First-principles data

When monoclinic ordered Cs1.5Li0.5CeTe3 (C2/m) is calculated with r2SCAN+rVV10, the Vzz at the Li nucleus is 0.016 ×10²¹ V/m², the asymmetry parameter η of the Li EFG tensor is 0.67, the Li quadrupolar coupling magnitude is 0.015 MHz, the highest NQR transition frequency for Li is 0.008 MHz, the Vzz at the Ce nucleus is 3.12 ×10²¹ V/m² and the asymmetry parameter η of the Ce EFG tensor is 0.05. When monoclinic RbSrTaS4 (P2_1/m) is calculated with r2SCAN+rVV10, the Vzz at the Rb nucleus is 1.27 ×10²¹ V/m², the asymmetry parameter η of the Rb EFG tensor is 0.70, the Rb quadrupolar coupling magnitude is 4.11 MHz, the highest NQR transition frequency for Rb is 2.22 MHz, the Vzz at the Sr nucleus is 3.98 ×10²¹ V/m² and the asymmetry parameter η of the Sr EFG tensor is 0.47. We ran r2SCAN+rVV10 on rhombohedral ordered Ba0.25Ca0.75Br2 (R-3m) and found that its Vzz at the Ba nucleus is 7.45 ×10²¹ V/m², its asymmetry parameter η of the Ba EFG tensor is 0.00, its Ba quadrupolar coupling magnitude is 42.5 MHz, its highest NQR transition frequency for Ba is 21.3 MHz, its Vzz at the Ca nucleus is 1.66 ×10²¹ V/m² and its asymmetry parameter η of the Ca EFG tensor is 0.38. We ran r²SCAN on Cs3Na2HgF9 (P-3m1) and found that its Vzz at the Na nucleus is 0.28 ×10²¹ V/m², its asymmetry parameter η of the Na EFG tensor is 0.00, its Na quadrupolar coupling magnitude is 0.700 MHz and its highest NQR transition frequency for Na is 0.350 MHz. When orthorhombic VAl (Pmma) is calculated with r²SCAN, the Vzz at the V nucleus is 0.84 ×10²¹ V/m², the asymmetry parameter η of the V EFG tensor is 0.32, the V quadrupolar coupling magnitude is 1.05 MHz, the highest NQR transition frequency for V is 0.224 MHz, the Vzz at the Al nucleus is -1.25 ×10²¹ V/m² and the asymmetry parameter η of the Al EFG tensor is 0.50. We ran r2SCAN+rVV10 on orthorhombic TeI3Br (Pmn2_1) and found that its Vzz at the Te nucleus is -37.6 ×10²¹ V/m², its asymmetry parameter η of the Te EFG tensor is 0.79, its Vzz at the Br nucleus is 59.5 ×10²¹ V/m², its asymmetry parameter η of the Br EFG tensor is 0.01, its Br quadrupolar coupling magnitude is 444 MHz and its highest NQR transition frequency for Br is 222 MHz. We ran r²SCAN on monoclinic Pt8InAl2 (C2/m) and found that its Vzz at the In nucleus is -11.5 ×10²¹ V/m², its asymmetry parameter η of the In EFG tensor is 0.04, its In quadrupolar coupling magnitude is 214 MHz, its highest NQR transition frequency for In is 35.6 MHz, its Vzz at the Al nucleus is -1.52 ×10²¹ V/m² and its asymmetry parameter η of the Al EFG tensor is 0.60. We ran r²SCAN on tetragonal ScAuIn2 (P4/mmm) and found that its Vzz at the Sc nucleus is 0.27 ×10²¹ V/m², its asymmetry parameter η of the Sc EFG tensor is 0.00, its Sc quadrupolar coupling magnitude is 1.44 MHz, its highest NQR transition frequency for Sc is 0.309 MHz, its Vzz at the In nucleus is 11.0 ×10²¹ V/m² and its asymmetry parameter η of the In EFG tensor is 0.47.